When TaYN2 (010) (Pnma, orthorhombic) (8.0 Å film) is calculated with r²SCAN+SOC, the theoretical E_gap is 0.00 eV. When a B_Ge center in spinel Ni2GeO4 (1 in 4) is calculated with r2SCAN, the ΔE_sub is 0.79 eV. We ran SOGGA on ZnMg3Se4 (P-43m, cubic) and found that its direction-averaged optical dielectric constant is 5.352, its orientationally averaged refractive index in the long-wavelength limit is 2.313 and its n_e − n_o is 0.000. We ran PBEsol on Au4LaBa (11-20) (P6/mmm, hexagonal) (9.5 Å film) and found that its surface formation energy is 0.91 J/m^2.